First-principles data

crystal  space group  method  result
orthorhombic Cs₄Mo₅O₁₅(P₂O₇)  C222₁  r2SCAN  energy above the ground-state hull 0.0 meV atom⁻¹; E_coh 5.33 eV/atom; mass per unit volume 3.82 g/cm³
tetragonal Cr₂Rh₉Cu  P4/mmm  r2SCAN  highest spin moment in any atom-centred sphere 2.59 μ_B
tetragonal RuIrCu  P4/nmm  r2SCAN  per-atom electron population of the occupied Ru(4d) states 7.1; occupied Ru 4d band centre relative to EF -3.28 eV; per-atom electron population of the occupied Ir(5d) states 7.9; occupied Ir 5d band centre relative to EF -3.63 eV; per-atom electron population of the occupied Cu(3d) states 9.7; occupied Cu 3d band centre relative to EF -2.84 eV
tetragonal NdScSb  I4/mmm  r2SCAN+rVV10  average Bader charge of Nd 1.20 e; average Bader charge of Sc 0.90 e; average Bader charge of Sb -2.11 e
monoclinic C₇H₁₃N₃O₃  P2₁  r2SCAN+rVV10  distance between the nearest hydrogen and nitrogen atoms 1.02 Å; distance between the nearest carbon and hydrogen atoms 1.09 Å; distance between the nearest carbon and oxygen atoms 1.24 Å
monoclinic Sc₆P₂OS₃  C2/m  r2SCAN  bulk modulus B 104 GPa
SrGa3  P63/mmc  r2SCAN  hyperbolic window width 0.00 eV; average interband ε₂ between 800 and 2500 nm 33
tetragonal WPd₆Cu  P4/mmm  r2SCAN  per-atom electron population of the occupied W(5d) states 4.6; occupied W 5d band centre relative to EF -3.44 eV; per-atom electron population of the occupied Pd(4d) states 9.3; occupied Pd 4d band centre relative to EF -3.10 eV; per-atom electron population of the occupied Cu(3d) states 9.8; occupied Cu 3d band centre relative to EF -1.88 eV
Na3BaCa2BiSb2  Amm2  r2SCAN+rVV10  electron effective mass for density of states calculations 0.50 m0; 300 K effective density of conduction-band states NC 9e+18 per cm³; CB1–CB2 separation 0.26 eV; hole mass 0.57 m0; effective hole mass for density of states calculations 0.85 m0; effective density of states at the valence band edge at 300 K 2e+19 per cm³
monoclinic BaBiAlSe₄  P2₁/m  HSE06  calculated band gap 2.07 eV
orthorhombic FeI₃Br₄  Imm2  HSE06  calculated direct band gap 1.81 eV; calculated Eg^SOC 1.68 eV
RbPu2Br5  I4/mcm  r2SCAN+U  magnetization M 1.50 μB per atom
rhombohedral Bi₁₀Te₃  R3̄m  r2SCAN+rVV10  Bi 6s projected DOS at the Fermi level (states/eV per Bi atom) 0.006; Bi 6p projected DOS at the Fermi level (states/eV per Bi atom) 0.057; Te 5s projected DOS at the Fermi level (states/eV per Te atom) 0.010; Te 5p projected DOS at the Fermi level (states/eV per Te atom) 0.019
tetragonal Sc₄Mg₅Hf  P4/mmm  r2SCAN  unscreened Drude plasma frequency ħω_p 3.11 eV; minimum principal-axis bare plasma energy ħω_p,min 2.41 eV; first (lowest) plasmon energy 12.16 eV; plasmonic FOM (−Re ε/Im ε) at 633 nm 0.12; solar-weighted absorptance of an optically thick sample 42 %; daylight transmittance of a 10 nm film 24 %
orthorhombic Cs₂CoBr₄Cl₂  Immm  r2SCAN+U+rVV10  distance between the nearest cobalt and chlorine atoms 2.28 Å; distance between the nearest cobalt and bromine atoms 2.50 Å; distance between the nearest cesium and chlorine atoms 3.56 Å
tetragonal Mg₂NiIn₂  I4₁/amd  r2SCAN  formation enthalpy -0.12 eV/atom